Calculations on Li2HOCl (P4mm) with r²SCAN+D3(BJ) yield a mean atomic volume of 11.1 Å³ per atom.